DFT results

When an ordered monolayer of the alcohol C8H18O (R-OH → RO* + ½ H2, R = octyl) on bare TiN(100) is calculated with r2SCAN+rVV10 on rev-vdW-DF2 geometries (remark: not checked against measurements; a small difference, which magnifies errors), the reaction energy per additional molecule as coverage goes from 3.20 to 3.74 nm⁻² (negative if favourable) is -2.6 eV and the reaction energy per additional molecule as coverage goes from 3.74 to 4.48 nm⁻² (negative if favourable) is -2.0 eV.
When an ordered monolayer of the phosphonic acid C11H23O3P (R-PO(OH)2 → RPO3H* + H*, R = undec-10-enyl, H* on a surface anion) on clean (-111) surface of monoclinic ZrO2 is calculated with rev-vdW-DF2 (remark: not checked against measurements; a small difference, which magnifies errors; at one density or more, a proton has passed between the heads, so the equation gives their average form; at one density or more, protons moved, so the layer isn't quite the equation's product), the reaction energy per additional molecule as coverage goes from 2.25 to 4.51 nm⁻² (negative if favourable) is -2.3 eV.
We ran r2SCAN+rVV10 on rev-vdW-DF2 geometries on an ordered monolayer of the thiol C11H24S (R-SH → RS* + ½ H2, R = undecyl) on unmodified nickel (111) (remark: not checked against measurements; a small difference, which magnifies errors) and found that its reaction energy per additional molecule as coverage goes from 3.85 to 4.81 nm⁻² (negative if favourable) is -2.7 eV and its reaction energy per additional molecule as coverage goes from 4.81 to 5.50 nm⁻² (negative if favourable) is -2.7 eV.
We ran optB88-vdW on rev-vdW-DF2 geometries on an ordered monolayer of the alkyne C8H6 (R-C≡CH → RCC* + ½ H2, R = phenyl) on bare Pt(111) (remark: not checked against measurements; a small difference, which magnifies errors; at one density or more, includes a rearrangement of the surface) and found that its reaction energy per additional molecule as coverage goes from 4.28 to 5.00 nm⁻² (negative if favourable) is -2.5 eV.
When an ordered monolayer of the phosphonic acid C7H9O3P (R-PO(OH)2 → RPO3H* + ½ H2, R = benzyl) on pristine (110) face of NiAl is calculated with optB88-vdW on rev-vdW-DF2 geometries (remark: not checked against measurements; a small difference, which magnifies errors), the reaction energy per additional molecule as coverage goes from 3.46 to 4.33 nm⁻² (negative if favourable) is -2.8 eV.
When an ordered monolayer of the thiol C11H24OS (R-SH → RS* + H*, R = 11-hydroxyundecyl, H* on a surface anion) on adsorbate-free rutile-type TiO2(110) is calculated with optB88-vdW on rev-vdW-DF2 geometries (remark: not checked against measurements; sensitive to the slab's thickness; a small difference, which magnifies errors; at one density or more, not every molecule is bonded to the surface; at one density or more, protons moved, so the layer isn't quite the equation's product), the reaction energy per additional molecule as coverage goes from 3.49 to 5.23 nm⁻² (negative if favourable) is -1.6 eV.